Simulation summary

Within PET-MAD-S 1.6 (machine-learned potential), the (010) surface of Ti2Nb3N5 (C2/m) (8.6 Å film) is found to have a surface energy σ of 1.0 J m-2.